Computed values

| compound | space group | theory | remark | result |
|---|---|---|---|---|
| RbAlSbH | P3m1, #156 | PET-OMat-S (machine-learned potential) | - | maximum phonon frequency at Γ (simulation cell) 1556 cm⁻¹ |
| ordered Sn$_{0.125}$Si$_{0.375}$Ge$_{0.5}$ | P$\bar{4}$3m, #215 | SOGGA11 | - | maximum phonon frequency at Γ (simulation cell) 378.5 cm⁻¹; energy relative to the composition-weighted average of SiGe and SnGe in their F$\bar{4}$3m forms 38.82 meV atom⁻¹ |
| Hf$_{4}$AlPb | I422, #97 | PET-OMat-S (machine-learned potential) | - | maximum phonon frequency at Γ (simulation cell) 352.7 cm⁻¹; energy relative to the composition-weighted average of Hf$_{2}$Pb and Hf$_{2}$Al in their I4/mcm forms -25.79 meV atom⁻¹ |
| CuAgGa$_{4}$As$_{2}$S$_{4}$ | C222, #21 | HSE06 | - | maximum phonon frequency at Γ (simulation cell) 346.6 cm⁻¹; energy relative to the composition-weighted average of CuGa$_{2}$AsS$_{2}$ and AgGa$_{2}$AsS$_{2}$ in their I$\bar{4}$m2 forms 7.278 meV atom⁻¹ |
| beta-brass (ZnCu) | Pm-3m | WC | doubtful: the pseudopotential, basis or grid may have caused an error | maximum phonon frequency at Γ (simulation cell) 280.8 cm⁻¹ |
| GaB$_{3}$N$_{4}$ | P$\bar{4}$3m, #215 | HSE06 | - | maximum phonon frequency at Γ (simulation cell) 1055 cm⁻¹; energy relative to the composition-weighted average of GaN and BN in their F$\bar{4}$3m forms 359.8 meV atom⁻¹ |
| Ba$_{5}$La | P4/mmm, #123 | HISS | doubtful: it relaxed to a cell whose proportions differ from the given one's by over 8% | maximum phonon frequency at Γ (simulation cell) 83.01 cm⁻¹ |
| Sb2Ti4O11 | C2/m | HSE06 | - | maximum phonon frequency at Γ (simulation cell) 946.8 cm⁻¹ |
| CsKNb$_{2}$O$_{6}$ | R3m, #160 | MACE-MPA-0 (machine-learned potential) | - | maximum phonon frequency at Γ (simulation cell) 822.5 cm⁻¹ |
| In2AsP | Cm | PET-OMat-S (machine-learned potential) | - | maximum phonon frequency at Γ (simulation cell) 292.4 cm⁻¹; energy relative to the composition-weighted average of InP and InAs in their P63mc forms 7.116 meV atom⁻¹ |
| rock-salt aluminum phosphide | - | r2SCAN | - | maximum phonon frequency at Γ (simulation cell) 308.2 cm⁻¹ |
| HfAuZn2 | Immm | PET-OMat-S (machine-learned potential) | - | maximum phonon frequency at Γ (simulation cell) 191.5 cm⁻¹ |